Calculated properties

Within r2SCAN, LiHfNiGa in F-43m is found to have a mean Bader atomic volume of lithium of 3.0 Å3, a mean Bader atomic volume of hafnium of 15.2 Å3, a mean Bader atomic volume of nickel of 18.0 Å3 and a mean Bader atomic volume of gallium of 18.8 Å3.

Co₂B (dicobalt boride) in Pnma was studied in r2SCAN, where its shortest Co–B distance equals 2.03 Å.

La2Pt3Ge in Pmm2 was studied in r2SCAN, where its ωp equals 3.33 eV, its rms electron group velocity at EF equals 4.43 ×10⁵ m/s, its figure of merit ρ0λ equals 20.3 ×10⁻¹⁶ Ω m², its minimum plasma energy ħω_p equals 3.07 eV, its highest plasma frequency ωp in any direction equals 3.67 eV and its ρ × λ (best axis) equals 16.9 ×10⁻¹⁶ Ω m².

Within r2SCAN, K₂CAsPO₇ in P2₁/m is found to have an electron effective mass for density of states calculations of 7.0 m₀, a Nc at 300 K of 4.7e+20 cm⁻³, a gap to the next-higher conduction band of 0.00 eV, a hole effective mass mp* of 1.2 m₀, a valence band DOS mass of 9.7 m₀ and a valence band effective density of states Nv at 300 K of 7.6e+20 cm⁻³.

Within r2SCAN, MgRh₄Ge₆ in I-42m is found to have a real part ε1 of the complex permittivity for 633 nm light of 13 and an imaginary dielectric function ε2(633 nm) of 16.

Sr₃Ga₂N₄ in Pnna was studied in r2SCAN, where its hole effective mass along the b axis equals 3.6 m₀, its hole effective mass along the c axis equals 4.1 m₀ and its mh* along a equals 6.8 m₀.

Within r2SCAN, La2MgNi3As4 in P-4m2 is found to have an elastic constant C11 of 162 GPa, an elastic constant C12 of 68.8 GPa, an elastic constant C13 of 73.9 GPa, an elastic constant C33 of 149 GPa, an elastic constant C44 of 60.3 GPa and an elastic constant C66 of 41.1 GPa.

K₂AtF in P4/nmm was studied in HSE06, where its calculated energy gap equals 4.51 eV.